{"formula": "Heusler Pd₂InMg", "xc": "HSE", "density of states N(E) averaged over approximately EF ± 0.2 eV [states/eV per atom]": 0.310, "average vF [10⁵ m/s]": 11.66}
{"formula": "cubic Ta₃Ru", "sg": "No. 225", "xc": "r2SCAN+SOC", "density of states N(E) averaged over approximately EF ± 0.2 eV [states/eV per atom]": 0.553, "average vF [10⁵ m/s]": 5.128, "energy difference ΔE with respect to the P4/mmm phase [meV atom⁻¹]": 78.29}
{"formula": "rhombohedral Sr₂PtZn", "sg": "No. 160", "xc": "GGA-PBEsol", "density of states N(E) averaged over approximately EF ± 0.2 eV [states/eV per atom]": 0.617, "average vF [10⁵ m/s]": 4.617, "isotropic shear modulus μ (Hill approximation) [GPa]": 10.53, "VRH Young's modulus [GPa]": 27.99, "elastic stiffness c11 [GPa]": 66.54, "elastic stiffness c12 [GPa]": 36.68}
{"formula": "rhombohedral K₅NCl₂", "sg": "No. 166", "xc": "LAK", "density of states N(E) averaged over approximately EF ± 0.2 eV [states/eV per atom]": 0.499}
{"formula": "trigonal PbGe₄C", "sg": "No. 156", "xc": "SCAN", "density of states N(E) averaged over approximately EF ± 0.2 eV [states/eV per atom]": 0.288}
{"formula": "tetragonal MoAlC", "sg": "No. 129", "case": "lattice fixed to that of NbAlC", "xc": "HSE", "density of states N(E) averaged over approximately EF ± 0.2 eV [states/eV per atom]": 0.348}
{"formula": "monoclinic PdNb₂S₄Se₂", "sg": "No. 12", "case": "+1% strain along [010], no Poisson relaxation", "xc": "OFR2", "density of states N(E) averaged over approximately EF ± 0.2 eV [states/eV per atom]": 0.174}
{"formula": "trigonal BaIrPdO₆", "sg": "No. 149", "xc": "BLYP", "density of states N(E) averaged over approximately EF ± 0.2 eV [states/eV per atom]": 0.366, "DOS spin polarization near EF [%]": 6.30, "maximum site-projected spin moment [μB]": 1.301}
{"formula": "Ba4ZnIn", "sg": "P4/mmm", "case": "on the lattice of Sr4ZnIn", "xc": "HSE", "density of states N(E) averaged over approximately EF ± 0.2 eV [states/eV per atom]": 0.515}
{"formula": "orthorhombic ZrTiAu", "sg": "No. 74", "case": "lattice fixed to that of ZrTiIr", "xc": "r²SCAN", "density of states N(E) averaged over approximately EF ± 0.2 eV [states/eV per atom]": 1.261, "ħω_p (directional average) [eV]": 3.474, "ρ0λ averaged over transport directions [10⁻¹⁶ Ω m²]": 11.02}
{"formula": "Sn2GePb5", "sg": "Cmm2", "case": "+3% biaxial strain in the (001) plane, other dimensions held", "xc": "r²SCAN", "density of states N(E) averaged over approximately EF ± 0.2 eV [states/eV per atom]": 0.230, "energy relative to the unstrained structure [meV atom⁻¹]": 15.01, "average in-plane stress (σxx + σyy)/2 (tensile > 0) [GPa]": 1.971}
{"formula": "cubic ordered Hf₀.₅Zr₀.₅Zn", "sg": "No. 225", "xc": "revTPSS", "density of states N(E) averaged over approximately EF ± 0.2 eV [states/eV per atom]": 0.239, "average vF [10⁵ m/s]": 4.038}
{"formula": "Ti4AuAg", "sg": "Cmmm", "xc": "HSE", "density of states N(E) averaged over approximately EF ± 0.2 eV [states/eV per atom]": 0.325, "isotropic shear modulus μ (Hill approximation) [GPa]": 67.09, "VRH Young's modulus [GPa]": 173.2, "Poisson's ratio (Voigt–Reuss–Hill average)": 0.290, "longitudinal sound velocity vl (polycrystalline) [km s⁻¹]": 5.295, "transverse acoustic velocity vT in polycrystalline form [km s⁻¹]": 2.878}
{"formula": "hexagonal Zn₇Sb", "sg": "No. 187", "xc": "GGA-PBEsol", "remark": "doubtful", "density of states N(E) averaged over approximately EF ± 0.2 eV [states/eV per atom]": 0.382}
{"formula": "2H-Ag", "case": "ε_biax = +2% in the (112̄0) plane, all other strains zero", "xc": "TPSS", "density of states N(E) averaged over approximately EF ± 0.2 eV [states/eV per atom]": 0.283, "average vF [10⁵ m/s]": 13.62}
{"formula": "tetragonal MnRh₂Al₃", "sg": "No. 123", "case": "+0.75% (001) biaxial strain", "xc": "LDA (VWN)", "density of states N(E) averaged over approximately EF ± 0.2 eV [states/eV per atom]": 0.413, "DOS spin polarization near EF [%]": -10.52, "maximum site-projected spin moment [μB]": 2.139}
{"formula": "hexagonal W₃N", "sg": "No. 182", "case": "lattice fixed to that of Ti₃N", "xc": "BEEF-vdW", "density of states N(E) averaged over approximately EF ± 0.2 eV [states/eV per atom]": 0.544}
{"formula": "rhombohedral SrMgAuGa", "sg": "No. 160", "xc": "r²SCAN", "density of states N(E) averaged over approximately EF ± 0.2 eV [states/eV per atom]": 0.544, "ħω_p (directional average) [eV]": 4.512, "basal-plane Drude plasma energy ħω_p [eV]": 5.124, "bare c-axis plasma frequency ωp,c [eV]": 2.923, "ρ0λ averaged over transport directions [10⁻¹⁶ Ω m²]": 17.30, "resistivity–mean free path product in the basal plane [10⁻¹⁶ Ω m²]": 14.07}
{"formula": "monoclinic OsTlOCl₄", "sg": "No. 12", "case": "ε_biax = +3% in the (100) plane, all other strains zero", "xc": "SCAN+rVV10", "density of states N(E) averaged over approximately EF ± 0.2 eV [states/eV per atom]": 0.536}
{"formula": "orthorhombic Cu₂GeTe₃", "sg": "No. 44", "case": "-2.25% strain along [001], no Poisson relaxation", "xc": "HISS", "density of states N(E) averaged over approximately EF ± 0.2 eV [states/eV per atom]": 0.032}
{"formula": "hexagonal LaPd₂Ga", "sg": "No. 194", "xc": "mBEEF", "density of states N(E) averaged over approximately EF ± 0.2 eV [states/eV per atom]": 0.493}
{"formula": "orthorhombic TiNbTaC₃", "sg": "No. 44", "xc": "mBEEF", "density of states N(E) averaged over approximately EF ± 0.2 eV [states/eV per atom]": 0.299}
{"formula": "orthorhombic Cu₂HgSnSe₂Te₂", "sg": "No. 42", "case": "uniaxial strain ∥ [010]: +0.5%", "xc": "r2SCAN+SOC", "density of states N(E) averaged over approximately EF ± 0.2 eV [states/eV per atom]": 0.069}
{"formula": "monoclinic VNb₄", "sg": "No. 12", "xc": "WC", "density of states N(E) averaged over approximately EF ± 0.2 eV [states/eV per atom]": 1.575}
{"formula": "cubic AgZnIn", "sg": "No. 216", "xc": "r²SCAN", "density of states N(E) averaged over approximately EF ± 0.2 eV [states/eV per atom]": 0.335, "average vF [10⁵ m/s]": 13.02, "ħω_p (directional average) [eV]": 8.554, "ρ0λ averaged over transport directions [10⁻¹⁶ Ω m²]": 9.060}
{"formula": "cubic MnSi₄", "sg": "No. 229", "case": "lattice fixed to that of MnGe₄", "xc": "PBEsol+SOC", "density of states N(E) averaged over approximately EF ± 0.2 eV [states/eV per atom]": 0.677, "maximum site-projected spin moment [μB]": 2.111, "maximum magnitude of the site-projected orbital moment [μB]": 0.007}
{"formula": "TaVGe", "sg": "Fmmm", "case": "on the lattice of TaNbGe", "xc": "r²SCAN", "density of states N(E) averaged over approximately EF ± 0.2 eV [states/eV per atom]": 0.738, "ħω_p (directional average) [eV]": 3.111, "ρ0λ averaged over transport directions [10⁻¹⁶ Ω m²]": 17.52}
{"formula": "tetragonal MgZrRuAg", "sg": "No. 99", "xc": "r²SCAN", "density of states N(E) averaged over approximately EF ± 0.2 eV [states/eV per atom]": 0.493, "average vF [10⁵ m/s]": 4.496, "ħω_p (directional average) [eV]": 4.247, "basal-plane Drude plasma energy ħω_p [eV]": 3.905, "bare c-axis plasma frequency ωp,c [eV]": 4.859, "ρ0λ averaged over transport directions [10⁻¹⁶ Ω m²]": 15.69}
{"formula": "NaLiTlSb", "sg": "R3m", "xc": "WC", "remark": "doubtful: it relaxed to a cell whose proportions differ from the given one's by over 8%", "density of states N(E) averaged over approximately EF ± 0.2 eV [states/eV per atom]": 0.240, "average vF [10⁵ m/s]": 4.608}
{"formula": "trigonal Pd₂AgSn₂", "sg": "No. 164", "xc": "optB88-vdW", "density of states N(E) averaged over approximately EF ± 0.2 eV [states/eV per atom]": 0.293}
{"formula": "Ni5Pb", "sg": "R32", "case": "on the lattice of Pd5Pb", "xc": "AM05", "density of states N(E) averaged over approximately EF ± 0.2 eV [states/eV per atom]": 1.871, "DOS spin polarization near EF [%]": -61.50, "maximum site-projected spin moment [μB]": 0.496}
{"formula": "tetragonal HfAg₅", "sg": "No. 123", "case": "+1% (001) biaxial strain", "xc": "HSEsol", "density of states N(E) averaged over approximately EF ± 0.2 eV [states/eV per atom]": 0.453, "average in-plane stress (σxx + σyy)/2 (tensile > 0) [GPa]": 0.956}